1. the reaction Co(acac)3* + H* → Co(acac)2* + Hacac* on Co/Si-terminated CoSi2(110), Hacac: acetylacetone (enol), acac: acetylacetonate: harmonic transition-state theory on rev-vdW-DF2 (remark: this method missed its lab check on barriers; only an estimate, as no saddle converged) common logarithm of the rate constant of the forward reaction in s⁻¹ per site, at 200 °C and unit coverages 3.1, common logarithm of the rate constant of the forward reaction in s⁻¹ per site, at 300 °C and unit coverages 5.0, common logarithm of the rate constant of the forward reaction in s⁻¹ per site, at 400 °C and unit coverages 6.3, log10(k_rev/s⁻¹) at 300 °C, per site at unit coverages -9.3
2. Al(CH₃)₂BrCl* + ZrBr₃* → Zr(CH₃)Br₃* + Al(CH₃)BrCl* on the Al-terminated (110) surface of D0₂₃ ZrAl₃: harmonic transition-state theory on optB88-vdW//rev-vdW-DF2 (remark: the same calculation in rev-vdW-DF2 missed its lab check on barriers; further bonds break past the saddle) common logarithm of the rate constant of the forward reaction in s⁻¹ per site, at 200 °C and unit coverages -2.8, common logarithm of the rate constant of the forward reaction in s⁻¹ per site, at 300 °C and unit coverages -0.2, common logarithm of the rate constant of the forward reaction in s⁻¹ per site, at 400 °C and unit coverages 1.6, log10(k_rev/s⁻¹) at 300 °C, per site at unit coverages -5.9
3. decomposition of chemisorbed or physisorbed AlCl₃F to surface-bound AlCl₂F and Cl on Al/Ru-terminated RuAl(110): harmonic transition-state theory on r2SCAN+rVV10//rev-vdW-DF2 (remark: the same calculation in rev-vdW-DF2 missed its lab check on barriers; the slab's lower magnetic state isn't used) lg(k_fwd/s⁻¹) at 200 °C 11.3, lg(k_fwd/s⁻¹) at 300 °C 11.5, lg(k_fwd/s⁻¹) at 400 °C 11.7, log10(k_rev/s⁻¹) at 300 °C, per site at unit coverages 6.6
4. reaction Rh(hfac)(CO)2* → Rh(hfac)(CO)* + CO* on Rh(111) precovered with 0.6 hfac per nm², 1.57 nm² cell, hfac: hexafluoroacetylacetonate: harmonic transition-state theory on optB88-vdW//rev-vdW-DF2 (remark: the same calculation in rev-vdW-DF2 missed its lab check on clean surfaces' barriers; may be too fast, as any rise to the separated fragments isn't counted) lg(k_fwd/s⁻¹) at 200 °C 9.6, lg(k_fwd/s⁻¹) at 300 °C 10.3, lg(k_fwd/s⁻¹) at 400 °C 10.8, log10(reaction probability per collision from the gas) at 300 °C, site blocking by the layer ignored 0.0
5. the reaction Al(C2H5)Cl2* → Al(C2H5)Cl* + Cl* on Al/Cu-terminated η2-CuAl(001) (axes b < c < a): harmonic transition-state theory on r2SCAN+rVV10//rev-vdW-DF2 (remark: the same calculation in rev-vdW-DF2 missed its lab check on barriers) lg(k_fwd/s⁻¹) at 200 °C 5.3, lg(k_fwd/s⁻¹) at 300 °C 6.7, lg(k_fwd/s⁻¹) at 400 °C 7.7, log10(k_rev/s⁻¹) at 300 °C, per site at unit coverages 9.3, reactive sticking coefficient at 300 °C (log10) 0.0
6. reaction Ni(Me-amd)2* → Ni(CH3NC(CH3)NCH2)(Me-amd)* + H* on Ni(111), Me-amd: N,N'-dimethylacetamidinate: harmonic transition-state theory on r2SCAN+rVV10//rev-vdW-DF2 (remark: the same calculation in rev-vdW-DF2 missed its lab check on barriers) lg(k_fwd/s⁻¹) at 200 °C 7.5, lg(k_fwd/s⁻¹) at 300 °C 8.5, lg(k_fwd/s⁻¹) at 400 °C 9.2, log10(k_rev/s⁻¹) at 300 °C, per site at unit coverages 6.3, reactive sticking coefficient at 300 °C (log10) 0.0
7. the reaction SiH2I2* → SiH2I* + I* on Ni/Si-terminated NiSi(111) precovered with 6.9 Cl per nm², 1.16 nm² cell: harmonic transition-state theory on rev-vdW-DF2 (remark: this method missed its lab check on clean surfaces' barriers; it may split as it lands; the barrier may be too low, as DFT didn't follow the whole path) lg(k_fwd/s⁻¹) at 200 °C -0.8, lg(k_fwd/s⁻¹) at 300 °C 1.5, lg(k_fwd/s⁻¹) at 400 °C 3.2
8. MoOF₄(ads) → MoF₄(ads) + O(ads) on Mo(110) at a F precoverage of 10.7 nm⁻², slab cell with a surface area of 1.12 nm²: harmonic transition-state theory on r2SCAN+rVV10//rev-vdW-DF2 (remark: the same calculation in rev-vdW-DF2 missed its lab check on clean surfaces' barriers; the layer rearranges into a higher form than its reference, and a lower one may exist; an adsorbed state may be short-lived; the layer has a lower arrangement that the search missed; the barrier may be far too high, as the top wasn't joined to the reactant; no saddle, as the path falls straight to the products; may be too fast, as any rise to the separated fragments isn't counted) lg(k_fwd/s⁻¹) at 200 °C 9.9, lg(k_fwd/s⁻¹) at 300 °C 10.4, lg(k_fwd/s⁻¹) at 400 °C 10.8
9. the reaction Ir(EtCp)(chd)* → Ir(chd)* + (EtCp)* on Ir(111) precovered with 5.0 O per nm², 1.61 nm² cell, chd: 1,3-cyclohexadiene: harmonic transition-state theory on r2SCAN+rVV10//rev-vdW-DF2 (remark: the same calculation in rev-vdW-DF2 missed its lab check on clean surfaces' barriers; an adsorbed state may be short-lived; DFT didn't follow the whole path; may be too fast, as any rise to the separated fragments isn't counted) lg(k_fwd/s⁻¹) at 200 °C 4.9, lg(k_fwd/s⁻¹) at 300 °C 6.1, lg(k_fwd/s⁻¹) at 400 °C 6.9
10. reaction TiI₄* → TiI₃* + I* on Si-terminated C54-TiSi₂(111) precovered with 5.9 I per nm², slab cell with a surface area of 1.36 nm²: harmonic transition-state theory on rev-vdW-DF2 (remark: this method missed its lab check on clean surfaces' barriers; the layer has a lower arrangement that the search missed; the surface itself rearranges; only an estimate, as no saddle converged; may be too fast, as any rise to the separated fragments isn't counted) lg(k_fwd/s⁻¹) at 200 °C -14.0, lg(k_fwd/s⁻¹) at 300 °C -9.5, lg(k_fwd/s⁻¹) at 400 °C -6.4, log10(reaction probability per collision from the gas) at 300 °C, site blocking by the layer ignored -21.9
11. splitting of surface-bound SiClOCH₃ into surface-bound CH₃O and SiCl on the Si-terminated (210) face of HfSi (b shortest, a longest): harmonic transition-state theory on optB88-vdW//rev-vdW-DF2 (remark: the same calculation in rev-vdW-DF2 missed its lab check on barriers) lg(k_fwd/s⁻¹) at 200 °C 7.5, lg(k_fwd/s⁻¹) at 300 °C 8.5, lg(k_fwd/s⁻¹) at 400 °C 9.2, log10(k_rev/s⁻¹) at 300 °C, per site at unit coverages 7.1
12. reaction HfH(cyclo[CCHCHCHCH])(NH)Cl* → HfH(NH)Cl* + cyclo[CCHCHCHCH]* on Hf/N-terminated HfN(100): harmonic transition-state theory on optB88-vdW//rev-vdW-DF2 (remark: the same calculation in rev-vdW-DF2 missed its lab check on barriers; the saddle has no imaginary mode on a rigid slab; an earlier saddle may be higher) lg(k_fwd/s⁻¹) at 200 °C 1.5, lg(k_fwd/s⁻¹) at 300 °C 3.5, lg(k_fwd/s⁻¹) at 400 °C 4.9, log10(k_rev/s⁻¹) at 300 °C, per site at unit coverages 12.0
13. the reaction Mo((CH3)3CN)(N(CH3)2)2* → Mo((CH3)3CN)(N(CH3)2)* + N(CH3)2* on Si-terminated Mo5Si3(110): harmonic transition-state theory on r2SCAN+rVV10//rev-vdW-DF2 (remark: the same calculation in rev-vdW-DF2 missed its lab check on barriers; the barrier may be too low, as DFT didn't follow the whole path) lg(k_fwd/s⁻¹) at 200 °C 12.3, lg(k_fwd/s⁻¹) at 300 °C 12.4, lg(k_fwd/s⁻¹) at 400 °C 12.5
14. CH₃CH(CH₃)OH(ad) → CH₃CH(CH₂)OH(ad) + H(ad) on Cp/Ru(0001) (Cp precoverage 1.9 × 10¹⁴ cm⁻²), slab cell with a surface area of 1.59 nm²: harmonic transition-state theory on RPBE//rev-vdW-DF2 (remark: may be too fast, as any rise to the separated fragments isn't counted; the reactant is unbound in this method, so this means little) lg(k_fwd/s⁻¹) at 200 °C 2.3, lg(k_fwd/s⁻¹) at 300 °C 4.0, lg(k_fwd/s⁻¹) at 400 °C 5.2
15. reaction RuCl2(CO)3* + H* → RuCl(CO)3* + HCl* on Ru/Si-terminated CsCl-type RuSi(110) precovered with 10.3 H per nm², slab cell with a surface area of 0.97 nm²: harmonic transition-state theory on optB88-vdW//rev-vdW-DF2 (remark: the same calculation in rev-vdW-DF2 missed its lab check on clean surfaces' barriers; an adsorbed state may be short-lived; may be too fast, as any rise to the separated fragments isn't counted) common logarithm of the rate constant of the forward reaction in s⁻¹ per site, at 200 °C and unit coverages 0.6, common logarithm of the rate constant of the forward reaction in s⁻¹ per site, at 300 °C and unit coverages 2.8, common logarithm of the rate constant of the forward reaction in s⁻¹ per site, at 400 °C and unit coverages 4.4
16. fragmentation of adsorbed Al(CH₂CHCH₂)(CH₃)₂ into Al(CH₃)₂ and CH₂CHCH₂ adspecies on Al-terminated NiAl(100): harmonic transition-state theory on optB88-vdW//rev-vdW-DF2 (remark: the same calculation in rev-vdW-DF2 missed its lab check on barriers; no saddle was found on the path; further bonds break past the saddle) lg(k_fwd/s⁻¹) at 200 °C 12.0, lg(k_fwd/s⁻¹) at 300 °C 12.4, lg(k_fwd/s⁻¹) at 400 °C 12.7, log10(k_rev/s⁻¹) at 300 °C, per site at unit coverages 7.0, reactive sticking coefficient at 300 °C (log10) 0.0
17. elementary step Al(CH₃)₂Cl* → Al(CH₃)Cl* + CH₃* on RhAl(110) (Al/Rh termination) precovered with 11.9 F per nm², slab cell with a surface area of 1.01 nm²: harmonic transition-state theory on rev-vdW-DF2 (remark: this method missed its lab check on clean surfaces' barriers; the surface itself rearranges; the layer rearranges into a higher form than its reference, and a lower one may exist; an adsorbed state may be short-lived; it may split as it lands; the layer has a lower arrangement that the search missed; the saddle has no imaginary mode on a rigid slab; may include a further rebuilding of the surface; may be too fast, as any rise to the separated fragments isn't counted) lg(k_fwd/s⁻¹) at 200 °C 12.2, lg(k_fwd/s⁻¹) at 300 °C 12.2, lg(k_fwd/s⁻¹) at 400 °C 12.2
18. reaction Zr(N(CH3)2)3(Cp)* → Zr(cyclo[CCHCHCHCH])(N(CH3)2)3* + H* on Si-terminated ZrSi2(021) (axes c < a < b): harmonic transition-state theory on RPBE//rev-vdW-DF2 (remark: the reactant is unbound in this method, so this means little) lg(k_fwd/s⁻¹) at 200 °C 0.6, lg(k_fwd/s⁻¹) at 300 °C 2.4, lg(k_fwd/s⁻¹) at 400 °C 3.6
19. the reaction Ni(CH2CHCH2)(Cp)* → Ni(CH2CHCH2)* + (Cp)* on Ni-terminated δ-Ni2Si(100) (axes b < a < c) precovered with 2.9 N(CH3)2 per nm², 1.05 nm² cell: harmonic transition-state theory on RPBE//rev-vdW-DF2 (remark: the layer rearranges into a higher form than its reference, and a lower one may exist; an adsorbate's ring lies on the surface, and has nearly left its metal; the barrier may be too high, as the path starts above the reactants' lowest state; may be too fast, as any rise to the separated fragments isn't counted; the reactant is unbound in this method, so this means little) lg(k_fwd/s⁻¹) at 200 °C 3.6, lg(k_fwd/s⁻¹) at 300 °C 5.3, lg(k_fwd/s⁻¹) at 400 °C 6.5
20. elementary step SiH₃N(CH₃)₂* → SiH₂N(CH₃)₂* + H* on Mo₃Si(110) (Si termination) with PF₃ pre-adsorbed at 3.7 per nm², slab cell with a surface area of 1.35 nm²: harmonic transition-state theory on rev-vdW-DF2 (remark: this method missed its lab check on clean surfaces' barriers; the layer rearranges into a higher form than its reference, and a lower one may exist; may be too fast, as any rise to the separated fragments isn't counted) lg(k_fwd/s⁻¹) at 200 °C 12.3, lg(k_fwd/s⁻¹) at 300 °C 12.5, lg(k_fwd/s⁻¹) at 400 °C 12.6, log10(reaction probability per collision from the gas) at 300 °C, site blocking by the layer ignored 0.0
21. the reaction cyclo[CCHCHCHCH]* → cyclo[CCCHCHCH]* + H* on Si-terminated PtSi(011) (axes b < a < c) precovered with 12.7 Pt per nm², 1.58 nm² cell: harmonic transition-state theory on rev-vdW-DF2 (remark: this method missed its lab check on clean surfaces' barriers; the surface itself rearranges; the layer rearranges into a lower form than its reference; an adsorbed state may be short-lived; the layer has a lower arrangement that the search missed; counts from the reactant's rearranged layer; the top may be too high, as its layer is in a higher form than the reactant's; the layer is metastable) lg(k_fwd/s⁻¹) at 200 °C 3.0, lg(k_fwd/s⁻¹) at 300 °C 4.9, lg(k_fwd/s⁻¹) at 400 °C 6.1
22. [CH₃][N]1[Si]2[N]([CH₃])[C]12[CH₃]* → cyclo[C(CH₃)N(CH₃)SiN(CH₃)]* step at the Co(0001) surface: harmonic transition-state theory on RPBE//rev-vdW-DF2 (remark: an earlier saddle may be higher; further bonds break past the saddle) lg(k_fwd/s⁻¹) at 200 °C -8.2, lg(k_fwd/s⁻¹) at 300 °C -5.2, lg(k_fwd/s⁻¹) at 400 °C -3.0, base-10 logarithm of the reverse reaction rate constant in s⁻¹ at 300 °C 10.3
23. reaction MoH2Cp2* → MoHCp2* + H* on Si-terminated tetragonal MoSi2(112) precovered with 6.1 Cl per nm², slab cell with a surface area of 1.65 nm²: harmonic transition-state theory on RPBE//rev-vdW-DF2 (remark: the surface itself rearranges; includes a transfer of charge that depends on the cell, and is probably overstated; the layer rearranges into a higher form than its reference, and a lower one may exist; the search may have missed a lower arrangement of the layer; may include a further rebuilding of the surface; getting through the layer probably has a higher barrier; may be too fast, as any rise to the separated fragments isn't counted) lg(k_fwd/s⁻¹) at 200 °C -11.5, lg(k_fwd/s⁻¹) at 300 °C -7.5, lg(k_fwd/s⁻¹) at 400 °C -4.6
24. AlH(CH₃)₂* dissociation to AlH(CH₃)* + CH₃* on Sc-precovered Al₃Sc(111) (Al/Sc termination, 10.3 Sc adatoms nm⁻²), slab cell with a surface area of 1.16 nm²: harmonic transition-state theory on rev-vdW-DF2 (remark: this method missed its lab check on clean surfaces' barriers; the program warned about an electronic state; it may split as it lands; further bonds break past the saddle) lg(k_fwd/s⁻¹) at 200 °C 12.2, lg(k_fwd/s⁻¹) at 300 °C 12.4, lg(k_fwd/s⁻¹) at 400 °C 12.6
25. reaction AlH3(N(CH3)3)* → AlH3* + N(CH3)3* on Al/Co-terminated CoAl(110) precovered with 3.3 CH2CHCH2 per nm², slab cell with a surface area of 0.91 nm²: harmonic transition-state theory on RPBE//rev-vdW-DF2 (remark: only an estimate, as no saddle converged; may be too fast, as any rise to the separated fragments isn't counted) lg(k_fwd/s⁻¹) at 200 °C 13.0, lg(k_fwd/s⁻¹) at 300 °C 13.1, lg(k_fwd/s⁻¹) at 400 °C 13.1, log10(reaction probability per collision from the gas) at 300 °C, site blocking by the layer ignored 0.0
26. Cl loss from cyclo[CH(SiCl₃)CHCHCHCH]* to the surface, giving cyclo[CH(SiCl₂)CHCHCHCH]* + Cl*, on Si/Ti-terminated Ti₅Si₃(0001): harmonic transition-state theory on r2SCAN+rVV10//rev-vdW-DF2 (remark: the same calculation in rev-vdW-DF2 missed its lab check on barriers; run without spin, with rev-vdW-DF2's change with spin added; the program warned about an electronic state) lg(k_fwd/s⁻¹) at 200 °C 7.0, lg(k_fwd/s⁻¹) at 300 °C 8.0, lg(k_fwd/s⁻¹) at 400 °C 8.7, log10(k_rev/s⁻¹) at 300 °C, per site at unit coverages -16.8, reactive sticking coefficient at 300 °C (log10) 0.0
27. reaction H2* → 2 H* on Al-terminated Al3Ta(110) precovered with 8.6 CH3 per nm², slab cell with a surface area of 1.4 nm²: harmonic transition-state theory on rev-vdW-DF2 (remark: this method missed its lab check on clean surfaces' barriers; the layer has a lower arrangement that the search missed; the saddle is mainly another motion than the bond's breaking) lg(k_fwd/s⁻¹) at 200 °C 3.2, lg(k_fwd/s⁻¹) at 300 °C 4.5, lg(k_fwd/s⁻¹) at 400 °C 5.4, log10(reaction probability per collision from the gas) at 300 °C, site blocking by the layer ignored -7.2
28. reaction Cu(hfac)(cod)* → Cu(cyclo[CH₂CH₂CHCHCH₂CHCHCH])(hfac)* + H* on Al-terminated θ-CuAl₂(001) precovered with 1.6 CH₃CH(CH₂)CH₃ per nm², 1.83 nm² cell, cod: 1,5-cyclooctadiene, hfac: hexafluoroacetylacetonate: harmonic transition-state theory on rev-vdW-DF2 (remark: this method missed its lab check on clean surfaces' barriers; the surface itself rearranges; an adsorbed state may be short-lived; it may split as it lands; the layer has a lower arrangement that the search missed; may be too fast, as any rise to the separated fragments isn't counted) lg(k_fwd/s⁻¹) at 200 °C -0.4, lg(k_fwd/s⁻¹) at 300 °C 2.0, lg(k_fwd/s⁻¹) at 400 °C 3.7
29. *SiH₃N(CH₃)₂ decomposition to *N(CH₃)₂ + *SiH₃ over the Si-terminated (10-12) facet of TaSi₂ already covered by 17.7 Ta adatoms per nm², slab cell with a surface area of 1.53 nm²: harmonic transition-state theory on r2SCAN+rVV10//rev-vdW-DF2 (remark: the same calculation in rev-vdW-DF2 missed its lab check on clean surfaces' barriers; an adsorbed state may be short-lived; it may split as it lands; the layer has a lower arrangement that the search missed; may be too fast, as any rise to the separated fragments isn't counted; further bonds break past the saddle) lg(k_fwd/s⁻¹) at 200 °C 11.9, lg(k_fwd/s⁻¹) at 300 °C 12.1, lg(k_fwd/s⁻¹) at 400 °C 12.3
30. elementary step Pt(CH₃)* + * → Pt(CH₂)* + H* on Pt(111): harmonic transition-state theory on rev-vdW-DF2 (remark: this method missed its lab check on barriers; the barrier may be too low, as DFT didn't follow the whole path) lg(k_fwd/s⁻¹) at 200 °C 4.7, lg(k_fwd/s⁻¹) at 300 °C 6.0, lg(k_fwd/s⁻¹) at 400 °C 6.9, log10(k_rev/s⁻¹) at 300 °C, per site at unit coverages 6.4
31. reaction Ta((CH3)3CN)(HN(CH3)2)N* → Ta((CH3)3CN)N* + HN(CH3)2* on N-terminated ε-TaN(10-11): harmonic transition-state theory on r2SCAN+rVV10//rev-vdW-DF2 (remark: the same calculation in rev-vdW-DF2 missed its lab check on barriers; the barrier may be far too high, as the path may not begin at the reactant's lowest pose; the saddle is mainly another motion than the bond's breaking) lg(k_fwd/s⁻¹) at 200 °C -0.3, lg(k_fwd/s⁻¹) at 300 °C 2.1, lg(k_fwd/s⁻¹) at 400 °C 3.8, log10(k_rev/s⁻¹) at 300 °C, per site at unit coverages 2.1